Calculated properties

Task: estimate the DD-PBE0 on HSE06 geometries result for the (N_Si–Pt_Si) defect complex in elemental silicon (charge 0, spin 1/2, about C1 symmetry, nucleus: Si with 4 Si at 2.35 to 2.37 Å, 5.96 Å from the atom with the most spin) (remark: this charge is never the stable one; the isotropic part lacks core polarization).
Answer: isotropic ²⁹Si hyperfine coupling a -23.8 MHz and axial ²⁹Si hyperfine coupling b (A∥ = a + 2b) -3.36 MHz